Task: estimate the HSE06 on r2SCAN geometries result for an O atom (bonded to 2 Ga and 1 Zn; 2.69 Å from the defect) at an O vacancy holding one H (charge +1; as H on metal; the missing O was bonded to 2 Ga and 2 Zn; nearest metals Zn at 1.7 Å, Ga at 1.9 Å, Ga at 2.3 Å, Zn at 2.4 Å and Ga at 3.4 Å) in amorphous In-Ga-Zn oxide (In:Ga:Zn = 1:3:2) (remark: such values missed their lab check; a learned potential made the glass).
Answer: C_Q(¹⁷O) 4.46 MHz

Task: estimate the rev-vdW-DF2 result for gaseous Cr(CH2tBu)4 (CH2tBu has SMILES CC(C)(C)[CH2-]) (from the crystal with space group Pbca, 8 formula units per primitive cell, an ordered model of a disordered crystal).
Answer: μ 0.00 D and mean Cr–C bond distance 1.995 angstrom

Q: What does BEEF-vdW on rev-vdW-DF2 geometries give for an ordered monolayer of the aminosilane C16H34F3NSi (O-H* + R-SiMe2(NMe2) → O-SiMe2R* + HNMe2, R = 12,12,12-trifluorododecyl) on 4H-SiC(0001) with one OH on every top-layer Si atom (remark: this kind of calculation missed its lab check; on the hexagonally stacked one of this polytype's two terraces; at one density or more, the reference surface relaxed to a lower form)?
A: The grafting density σ with minimum energy per molecule (σ = 2.04, 2.44 or 3.05) is 2.04 molecules/nm².

Task: estimate the ωB97M-V/SMD//B3LYP-D4 result for the aqueous cleavage of the Si-O bond of Si(OH)3-OAs(OH)2 (a cluster model of arsenic-doped oxide) by H3PO4 with H3O⁺ (microsolvated by 3 additional H2O, c(preassociated etchant) = 1 mol/L, competing associative path, not the lowest path found) (remark: this method missed its lab check; a structure keeps a stray imaginary mode).
Answer: ΔG‡ at 25 °C (maximum rise in G from the reactants or any prior minimum) 60.6 kJ/mol